Simulation summary

cubic double perovskite Ba2ScTaO6; r²SCAN+rVV10; electron density-of-states effective mass 2.11 m_e; DOS effective mass md* for holes 6.90 m_e; closest approach in energy of the next band to the lowest conduction band in the vicinity of the CBM 0.00 eV; electron effective mass in the lightest direction 0.65 m_e; electron effective mass in the heaviest direction 0.65 m_e; magnitude of the exchange splitting of the conduction band edge 0.00 eV
spinel zinc gallium oxide; r²SCAN, without spin-orbit coupling, at 300 K; electron density-of-states effective mass 0.26 m_e; DOS effective mass md* for holes 13.14 m_e
Bi3AsTe6 in R3m, #160; r2SCAN meta-GGA; electron density-of-states effective mass 0.38 m_e; DOS effective mass md* for holes 0.10 m_e; average hole effective mass (r2SCAN) 0.10 m_e; closest approach in energy of the next band to the lowest conduction band in the vicinity of the CBM 0.14 eV; electron effective mass in the lightest direction 0.24 m_e; electron effective mass in the heaviest direction 0.68 m_e
silver metagermanate in P212121, #19; r2SCAN meta-GGA; electron density-of-states effective mass 0.59 m_e; DOS effective mass md* for holes 2.44 m_e; closest approach in energy of the next band to the lowest conduction band in the vicinity of the CBM 1.70 eV; electron effective mass in the lightest direction 0.37 m_e; electron effective mass in the heaviest direction 0.85 m_e; magnitude of the exchange splitting of the conduction band edge 0.00 eV